Simulation summary

tetragonal Pt3Al in I4/mcm, No. 140, Nb-for-Al substitution, dopant: Nb, 12.5% / PBEsol+SOC (remark: doubtful) / density of states within about 0.4 eV of the Fermi energy: 0.517 states/eV per atom
orthorhombic YMn8Fe4 in Immm, No. 71, Cr-for-Mn substitution (14-fold site), site fraction 1/16 / GGA-PBEsol (remark: doubtful) / density of states within about 0.4 eV of the Fermi energy: 1.259 states/eV per atom / degree of spin polarisation around EF: -3.27 % / total spin moment ms of the cell: 1.226 μB / maximum site-projected spin moment: 1.823 μB
V2GaC MAX phase, Fe-for-Ga substitution, site fraction 1/8 / LDA / density of states within about 0.4 eV of the Fermi energy: 0.595 states/eV per atom / degree of spin polarisation around EF: -1.16 % / total spin moment ms of the cell: 1.963 μB / maximum site-projected spin moment: 2.284 μB
tetragonal Ce2InGe2 in P4/mbm, No. 127 / PBEsol+SOC / density of states within about 0.4 eV of the Fermi energy: 2.986 states/eV per atom / maximum site-projected spin moment: 0.565 μB / largest single-atom μ_orb (magnitude): 0.596 μB
La3ScSn12 in P4/mmm / AM05 / density of states within about 0.4 eV of the Fermi energy: 0.581 states/eV per atom
tetragonal TaRhNi2 in P4/mmm, No. 123 / r2SCAN+rVV10 / density of states within about 0.4 eV of the Fermi energy: 0.444 states/eV per atom
tetragonal BaZnAl3 in I4mm, No. 107, neutral Al-site vacancy (4-fold site), 45 atoms/cell / HSE / density of states within about 0.4 eV of the Fermi energy: 0.293 states/eV per atom
1T-palladium diselenide in P-3m1, No. 164 / HSE / density of states within about 0.4 eV of the Fermi energy: 0.283 states/eV per atom